{"formula": "InGaSb₂", "sg": "Pmn2₁", "xc": "PBEsol", "formation energy per atom [eV/atom]": -0.1}
{"formula": "cuprous chromite", "sg": "C2/m", "case": "neutral Cr antisite on the Cu site (Cr(Cu)), simulation box of 32 atoms", "xc": "PW91", "net magnetic moment of the simulation cell (spin only) [μB]": 5, "maximum spin magnetic moment on a single atom [μB]": 3.884}
{"formula": "CoPtSi₄(112̄0)", "sg": "R3̄m", "case": "7.8 Å thick film", "xc": "r2SCAN+rVV10", "DOS within ~0.2 eV of EF [states/eV per atom]": 0.360}
{"formula": "WTiTe2Se2", "case": "sheet", "xc": "MACE-MPA-0 (machine-learned potential)", "E_mix (reference: WTiTe₄ and WTiSe₄ sheets of the same type) [meV per atom]": -4.916}
{"formula": "CdHg₃S₂Te₂", "sg": "Cmm2", "xc": "LDA", "formation energy per atom [eV/atom]": -0.3}
{"formula": "zinc-blende aluminum arsenide(110)", "sg": "F4̄3m", "case": "6.0 Å thick film", "xc": "HSEsol", "theoretical band gap [eV]": 0.9, "measured": "bulk AlAs (cubic, F-43m): band gap 2.16 eV (indirect)"}
{"formula": "B₂PSb(112̄0)", "sg": "P3m1", "case": "6.9 Å thick film", "xc": "r2SCAN", "CBM depth below vacuum [eV]": 4.3}
{"formula": "Bi₂Sb₂Se₃Te₃", "sg": "Pm", "case": "2D form, 1L nanosheet", "xc": "MACE-MPA-0+D3(BJ) (machine-learned potential)", "formation energy per atom [eV/atom]": -0.2}